Computed values

α-Ga$_{2}$O$_{3}$, magnesium substituting for gallium, charge state +1, free-carrier scattering neglected, defect concentration 1 × 10²⁰ cm⁻³, T = 300 K, RTA by HSE06 (partly with r2SCAN force constants) + T-matrix and Boltzmann transport (remark: the same calculation in r2SCAN missed its lab check on dopants that give free carriers; the defect's scattering is probably a little low) -> phonon frequency (below which 50% of the heat is carried) 2.4 THz, phonon mean free path (below which 50% of the heat is carried) 55 nm